First-principles data

tetragonal lanthanum lutetium nitride (LaLuN2) in P4/mmm, (110) face, 12.4 Å film; DFT (LDA) (remark: doubtful: the k-points may have missed a band edge, or a crossing of bands); EA 2.8 eV
orthorhombic tin hafnium oxide (SnHf3O8) in Immm, (001) face, 6.8 Å film; DFT (PBE) (remark: doubtful: it includes the strain energy of another functional's geometry); specific surface energy 0.9 J m-2
monoclinic Ga2Al2GeO8 in C2/m, In replacing Ga, 1 in 4; HSE06@PBE; calculated max. energy gap near E_F 4.356 eV; calculated highest occupied to lowest unoccupied eigenvalue gap 4.356 eV
cubic lithium fluoride (LiF) in Fm-3m; DFT (PBEsol); average ε_∞ 2.068; n_∞ (orientational average) 1.438; double refraction (n_e − n_o) 0.000 [measured: electronic permittivity = 1.9 (table mostly at 300 K), refractive index = 1.445 (single crystal, at 193.5 nm)]
TiMoSe4 in P-6m2, Nb substituting for Ti, 25% Nb; r2SCAN+D3(BJ); density of states N(E) averaged over approximately E_F ± 0.4 eV 0.330 states/eV per atom
w-AlN, Ge replacing Al, 1 in 24; vdW-DF-cx (remark: doubtful: it includes the strain energy of another functional's geometry); energy of substitution 5.0 eV
monoclinic ordered W0.5Mo0.5O2 in Cm, 2D sheet, 1 layer; DFT (LDA) (remark: doubtful: it includes the strain energy of another functional's geometry); formation enthalpy -2.3 eV/atom
cubic indium telluride (In3Te4) in Fd-3m, neutral In-site vacancy (4-fold site), 28-atom cell; r2SCAN+D3(BJ)-ATM (remark: doubtful); density of states N(E) averaged over approximately E_F ± 0.4 eV 0.138 states/eV per atom
rhombohedral ordered Cd0.5Zn0.5Se0.5Te0.5 in R3m; HSE06@PBE; calculated max. energy gap near E_F 1.350 eV; calculated highest occupied to lowest unoccupied eigenvalue gap 1.350 eV
M'-YTaO4 in P2/c, (010) face, 5.4 Å film; DFT (LDA) (remark: doubtful: it includes the strain energy of another functional's geometry); specific surface energy 1.0 J m-2
rocksalt TiN, (110) face, 5.9 Å film; DFT (PBEsol); nearest-neighbor distance averaged over all atoms 2.000 angstrom; vertical distance between the film's topmost and bottommost nuclei 4.405 angstrom; minimum nearest-neighbour distance 1.963 angstrom
ferroelectric LiTaO3 in R3c, (11-20) surface, 7.8 Å film; PBE0@PBE; calculated electronic band gap 5.6 eV [measured: bulk LiTaO3 (R3c): band gap = 4.7 eV]